Within PBEsol ΔSCF on r2SCAN+rVV10 geometries, an N atom (in C8H25N4Sn; bonded to 2 C and Sn; accepting an H bond from O) of reacted Sn(NMe2)4 (turned into C8H25N4Sn (with H from the slab, on Hf and O)) on monoclinic HfO2(001) hydroxylated to 7.6 bridged OH groups/nm² (surface coverage 0.95 nm⁻²) (remark: not checked against measurements; other products may be lower) is found to have a N 1s XPS peak shift in binding energy, referenced to the N site bonded to 2 C and Sn in the gas-phase TDMASn precursor of -0.11 eV.

Within r2SCAN ΔSCF on HSE06 geometries, an N atom (bonded to 1 Ge at 1.80 Å and 3 Ga at 2.00 to 2.08 Å; bonded to the added Ge; 1.5 Å into the GaN from the interface at the Ga face (0001) of GaN) at a Ga dangling bond (backed by three N) with Ge in place of the Ga (charge +2; 1.3 Å into the GaN from the interface at the Ga face (0001) of GaN) in a stack of Al2SiO5 on GaN(0001) (remark: atoms' shifts narrowly missed their lab check; one small model of the interface) is found to have a N 1s XPS peak shift towards higher binding energy from the mean peak position inside defect-free GaN of 1.82 eV.

An N atom (bonded to 1 H at 1.01 Å and 3 Ga at 1.95 to 1.96 Å; bonded to the added H; 6.2 Å into the GaN from the interface at the N face (000-1) of GaN) at interstitial H (charge +1; 5.2 Å into the GaN from the interface at the N face (000-1) of GaN) in a stack of Si3N4 on polar-face GaN was studied in HSE06 ΔSCF (remark: atoms' shifts narrowly missed their lab check; one small model of the interface), where its N 1s XPS peak shift towards higher binding energy from the mean peak position inside defect-free GaN equals 1.32 eV.

An N atom (in C6H18N3Ti; bonded to 2 C and Ti) of the adsorbed product of the step Ti(NMe2)4 → Ti(NMe2)3* + NMe2* on clean (10-10) surface of AlN (surface coverage 1.08 nm⁻²) was studied in HSE06 ΔSCF on r2SCAN+rVV10 geometries (remark: not checked against measurements; the product may have lower forms), where its N 1s core-level shift (CLS) referenced to N bonded to 2 C and Ti in a free Ti(NMe2)4 molecule equals 0.09 eV.

An N atom (in F2N; bonded to 2 F, and to Ge of the surface) of reacted NF3 (split into F2N (on Ge) and F (on Ge)) on germanium (100) surface in the 2×1 reconstruction with one hydrogen atom bonded to each dimer atom (surface coverage 0.78 nm⁻²) was studied in PBEsol ΔSCF on r2SCAN+rVV10 geometries (remark: not checked against measurements; other products may be lower; less sure, as electrons probably drifted into a level that the hole pulls down), where its N 1s chemical shift referenced to the nitrogen atom bonded to 3 F in the free NF3 molecule equals -7.72 eV.

An N atom (in C6H14N; bonded to 2 C, and to 2 W of the surface) of the adsorbed product of the step SiH3(NiPr2) → SiH3* + NiPr2* on clean W(110) (surface coverage 0.88 nm⁻²) was studied in RPBE ΔSCF on r2SCAN+rVV10 geometries (remark: not checked against measurements; the product may have lower forms), where its N 1s CLS (reference: N bonded to 2 C and Si in SiH3(NiPr2) gas, WF of the adsorbate-free surface added) equals -0.53 eV.

Within HSE06 ΔSCF on r2SCAN geometries, a defect pair of P substituting for N and Be substituting for Ga in wurtzite gallium nitride [P6_3mc, no. 186] (charge +1, atom: N with 1 Be at 1.73 Å, 1 P at 1.89 Å and 2 Ga at 2.04 to 2.05 Å, 1.7 Å from the defect) (remark: such values missed their lab check) is found to have a N 1s core-electron binding energy shift (ΔCEBE) relative to the pristine lattice of 1.12 eV.

An N atom (bonded to N, and to 2 Cu of the surface) of intact adsorbed N2O on bare Cu(100) (coverage 0.99 per nm²) was studied in RPBE ΔSCF on r2SCAN+rVV10 geometries (remark: not checked against measurements; at best metastable, as a reacted form is lower), where its N 1s XPS BE shift (ref. N bonded to N in N2O gas, adsorbate-free surface WF added) equals -6.58 eV.